Simulation summary

- La2AgIn8 [P4/mmm]: r2SCAN meta-GGA volume-specific absorption cross-section σ_abs/V of a small sphere in H₂O (400–700 nm) 16 μm²/μm³, volume-specific absorption cross-section σ_abs/V of a small sphere in H₂O (700–1350 nm) 3.4 μm²/μm³
- PdAg7 [Fm-3m]: r2SCAN meta-GGA volume-specific absorption cross-section σ_abs/V of a small sphere in H₂O (400–700 nm) 36 μm²/μm³, volume-specific absorption cross-section σ_abs/V of a small sphere in H₂O (700–1350 nm) 1.7 μm²/μm³
- Y2Cu3AgAl4 [P-4m2, no. 115]: r2SCAN meta-GGA volume-specific absorption cross-section σ_abs/V of a small sphere in H₂O (400–700 nm) 25 μm²/μm³, volume-specific absorption cross-section σ_abs/V of a small sphere in H₂O (700–1350 nm) 4.7 μm²/μm³
- UAl [Pmma, no. 51]: r2SCAN meta-GGA volume-specific absorption cross-section σ_abs/V of a small sphere in H₂O (400–700 nm) 8.9 μm²/μm³, volume-specific absorption cross-section σ_abs/V of a small sphere in H₂O (700–1350 nm) 3.1 μm²/μm³